Simulation summary

ωB97M-V//PBE0-D3(BJ) gives the gas-phase reaction IrCl3 + NH3 → IrCl2(NH2) + HCl (remark: not checked against measurements; unsure, as CCSD(T) disagrees) a reaction enthalpy at 298 K of -6.6 kJ/mol, a Gibbs energy of reaction at 298 K and 1 bar of 0.0 kJ/mol, a Gibbs energy of reaction at 500 K and 1 bar of 4 kJ/mol and a Gibbs energy of reaction at 700 K and 1 bar of 7 kJ/mol.

r2SCAN + transition-state theory with r2SCAN vibrations predicts that substitutional Si on the V sublattice paired with a single V vacancy in VSi2 (P6222) (remark: this method missed its lab check on diffusion in compounds; a lower path may exist; uses lower magnetic states in which it wasn't relaxed) has a log10 of the defect's own diffusion coefficient in cm²/s at 300 °C (in the basal plane) of -41.0.

rev-vdW-DF2 gives the step in which adsorbed CH3CH2C(O)CHCHCHC and adsorbed O react to give adsorbed CH3CH2C(O)CHCCHC and adsorbed OH on Ru(0001) (remark: this method missed its lab check) an activation barrier from the separately adsorbed reactants of 1.54 eV.

harmonic transition-state theory on RPBE//rev-vdW-DF2 predicts that *Al(CH3)3I → *Al(CH3)2I + *CH3 on the Al-terminated (110) facet of Al3Ti (remark: only an estimate, as no saddle converged) has a log10 of the forward rate constant in s⁻¹ (200 °C) of 9.4, a log10 of the forward rate constant in s⁻¹ (300 °C) of 10.1 and a log10 of the forward rate constant in s⁻¹ (400 °C) of 10.6.

transition-state theory with Eckart tunneling on r2SCAN-D4//ωB97X-D3(BJ) predicts that the gas-phase reaction between TaBr5 and atomic H yielding TaBr4 and HBr by abstraction (remark: not checked against measurements; strong spin-orbit coupling is left out) has a log10 of the rate constant in cm³ molecule⁻¹ s⁻¹ (100 °C, high-pressure limit) of -8.9, a log10 of the rate constant in cm³ molecule⁻¹ s⁻¹ (200 °C, high-pressure limit) of -9.1, a log10 of the rate constant in cm³ molecule⁻¹ s⁻¹ (300 °C, high-pressure limit) of -9.1 and a log10 of the rate constant in cm³ molecule⁻¹ s⁻¹ (400 °C, high-pressure limit) of -9.2.

r²SCAN predicts that SiO2 (P3121) (trigonal α-quartz lattice, (0001)[-12-10] shear loading, other strains unconstrained) (remark: the indices depend on the axes' setting, which may be turned 180° about c from the usual one; past the peak, where the crystal may have given way; past the first instability in r2SCAN) has a distance between the Si-O neighbours that the load stretches most (at 14.9% shear strain) of 1.630 Å.

TASK gives a Si vacancy with added H near the interface of SiO2 on the polar faces of 4H-SiC (in the 4H-SiC, 3.2 Å away from interface 1 with SiO2, Si face (0001)) (remark: one site in one model; a metastable level in HSE06; the passivant doesn't stay bonded at the defect; the defect moves or rebonds away from this site; the same calculation in HSE06 missed its lab check) a transition level above valence band of 4H-SiC (+3/+2) of 0.40 eV.

binary-encounter-Bethe (BEB) theory on Hartree-Fock orbitals with an ωB97M-V threshold predicts that gaseous RuOCl4 (name: tetrachlorooxoruthenium) (remark: not checked against measurements; Hartree-Fock's electronic state may differ from DFT's) has an electron-impact ionization rate coefficient (Maxwellian electrons, kT = 2 eV) of 2e-16 m³/s, an electron-impact ionization rate coefficient (Maxwellian electrons, kT = 3 eV) of 2.2e-15 m³/s, an electron-impact ionization rate coefficient (Maxwellian electrons, kT = 5 eV) of 1.7e-14 m³/s and an electron-impact ionization rate coefficient (Maxwellian electrons, kT = 10 eV) of 1e-13 m³/s.

rev-vdW-DF2 predicts that the band of the bend of OH bonded to two Hf (mixed with the torsion of OH bonded to Hf; the 4th highest in wavenumber of 5 such; one mode per cell) at the reacting site after the step O-H* + HfI4 → O-HfI3* + HI on OH-covered monoclinic HfO2(-111) (2.3 terminal OH nm⁻², 2.3 bridging OH nm⁻²) (1.3 nm² surface cell) (remark: such values missed their lab check in r2SCAN+rVV10; the product may have lower forms) has a harmonic wavenumber of 636 cm-1.

r²SCAN gives substitutional N at the O site in a-InGaZnO with In:Ga:Zn = 3:1:2 (at the position of a host O atom formerly bound to In (2.03 Å), In (2.05 Å) and In (2.08 Å)) (remark: a learned potential made the glass; not checked against measurements, and a related check on crystals missed; one site in one model; in a larger cell the conduction band may take its electrons) a transition level above valence band (+1/-1) of 0.40 eV.

harmonic transition-state theory on rev-vdW-DF2 gives the reaction Ru(dmbd)* → Ru* + dmbd* on Al-terminated RuAl(100) (dmbd: 2,3-dimethylbutadiene) (remark: this method missed its lab check on barriers; DFT didn't follow the whole path) a log10 of the forward rate constant in s⁻¹ (200 °C) of -1.4, a log10 of the forward rate constant in s⁻¹ (300 °C) of 0.9, a log10 of the forward rate constant in s⁻¹ (400 °C) of 2.5 and a log10 of the backward rate constant in s⁻¹ (300 °C, per site at unit coverages) of 7.4.

ωB97M-V/SMD//B3LYP-D4 predicts that the oxidation of the Si–Sn bond in the SiGeSn cluster model SiF3-SnH3 by HO2⁻ in water (with 3 extra water molecules treated explicitly, 1 mol L⁻¹ etchant, oxidation via a multistep mechanism) (remark: this method missed its lab check) has an electronic energy of the reactant complex relative to the separated reactants of -32.2 kJ/mol, an electronic energy of the first transition state relative to the separated reactants (Si-O forms and H transfer) of -30.5 kJ/mol, an electronic energy of the first intermediate relative to the separated reactants (adduct) of -128.2 kJ/mol, an electronic energy of the second transition state relative to the separated reactants (Si-Sn breaks) of -98.1 kJ/mol, an electronic energy of the second intermediate relative to the separated reactants (with the bond broken and a new group on the center) of -116.0 kJ/mol and an electronic energy of the third intermediate relative to the separated reactants (with the bond broken and a new group on the center) of -112.9 kJ/mol.